Calculated properties

With one-shot HSE06 on r2SCAN+rVV10 orbitals and geometries, we obtain for the 5-cation-layer CeO2(111) slab (fluorite, Fm-3m) in vacuum (O adatoms bound as peroxide, 2 per 51 Å² on each surface) (remark: not checked against measurements; one-shot gaps come out too wide in this compound; the k-mesh can miss a band edge) a χ (mean of both faces) of 3.57 eV and a computed band gap (counting any surface states) of 3.88 eV.
Calculations on the 6 Ga atoms in a-InGaZnO (In:Ga:Zn = 5:1:6) (quenched structure 7, no defects) with r2SCAN (remark: not checked against measurements; a learned potential made the glass) yield a site-to-site standard deviation of the initial-state gallium 1s core-level shift of 0.34 eV, a minimum initial-state Ga 1s binding energy shift relative to the mean of -0.64 eV and a largest positive deviation of the initial-state Ga 1s core-electron binding energy (CEBE) from its mean over the atoms of 0.36 eV.
With LAK on r2SCAN geometries, we obtain for a Ga atom (bonded to 4 O; to 5 O without the defect; 2.34 Å from the defect) at interstitial H (charge -1; as a hydroxyl; nearest metals Ga at 2.3 Å, Ga at 2.5 Å, Ga at 2.5 Å, Ga at 2.6 Å and Ga at 2.7 Å) in a-InGaZnO (In:Ga:Zn = 1:4:1) (remark: such values missed their lab check; a learned potential made the glass; it may ionize in a larger cell; metals trap two of the electrons, and in HSE06 such forms are almost never as stable as charge +1) a ⁷¹Ga quadrupolar coupling constant C_Q of -26.1 MHz.
Calculations on the aqueous half-reaction [Ti(NH3)(H2O)6]⁴⁺ + e⁻ ⇌ [Ti(NH3)(H2O)5]³⁺ + H2O with PBE0-D3(BJ)/SMD//B3LYP-D4 with no outer waters and a literature proton hydration energy (remark: the same calculation in ωB97M-V/SMD missed its lab check; the method's mean absolute error on like measurements is 0.38 V) yield a standard electrode potential vs SHE of 2.19 V.
With HSE06, we obtain for Pt_i in 4H-carborundum (4H polytype, charge +1, spin 1/2, about C1 symmetry, nucleus: C with 4 Si at 1.84 to 2.04 Å and 1 Pt at 2.18 Å, 3.38 Å from the atom with the most spin) an isotropic HFCC for ¹³C of 2.36 MHz, a ¹³C anisotropic hyperfine parameter b (A∥ = a + 2b) of 5.31 MHz, a Voronoi atomic spin population ρ of 0.049 electrons, a s contribution to the site's PAW-sphere spin magnetisation of 0.001 electrons and a site-projected net spin of p character (PAW sphere) of 0.026 electrons.
With rev-vdW-DF2, we obtain for Sc in place of one Ti atom 0.8 Å below the Si/Ti-terminated TiSi(210) surface (axes b < c < a) a Sc z-coordinate relative to the top atoms of the clean slab (positive towards vacuum) of -0.67 Å, a distance of Sc from the ideal lattice position of 0.17 Å, a Sc–Si nearest-neighbour distance of 2.65 Å, a Sc–Ti nearest-neighbour distance of 3.19 Å, a q_Bader(Sc) of 1.33 e and a maximal displacement magnitude among host atoms of 0.13 Å.
With rev-vdW-DF2, we obtain for SiCl adsorbed on Co/Si-terminated CoSi(100) precovered with 13.7 Si per nm² (1.17 nm² cell) (remark: the surface itself rearranges) an adsorbate net charge from Bader charge analysis of -0.09 e, an adsorption-induced work function change of 0.16 eV and a highest harmonic wavenumber of the adsorbate of 516 cm^-1.
With LAK on r2SCAN geometries, we obtain for an O atom (bonded to 4 In; 3.06 Å from the defect) at an O vacancy (charge 0; the missing O was bonded to 4 In; nearest metals In at 1.9 Å, In at 2.3 Å, In at 2.5 Å, In at 2.7 Å and Zn at 3.1 Å) in amorphous In-Zn mixed oxide with a molar In-to-Zn ratio of 5:1 (remark: such values missed their lab check; a learned potential made the glass; it may ionize in a larger cell) an oxygen-17 quadrupolar coupling C_Q of 2.13 MHz.